Calculated properties

According to DFT (PBEsol), K₂SBr₃Cl₃ (Fmm2) has an effective mass of electrons of 0.38 m0.

At the PBEsol+SOC level, rhodium at the tin position in Ca₂SnO₄ (Pbam) (on 1 of 4 sublattice sites) shows a net spin magnetic moment per cell of 0.978 μ_B, a largest atomic spin magnetic moment of 0.604 μ_B and a magnitude of the largest atomic orbital magnetic moment of 0.060 μ_B.

According to DFT (r2SCAN), PtSeTe (P2₁/m) has a density of states within about 0.4 eV of the Fermi energy of 0.323 states/eV per atom.

At the hybrid DFT (HSE06) level, neutral niobium on the tungsten site (next to 2 Nb, 2 Ta and 4 W) in Ta₃Nb₂W₅ (P2/m) (periodic cell with 40 atoms) shows a density of states within about 0.4 eV of the Fermi energy of 0.703 states/eV per atom.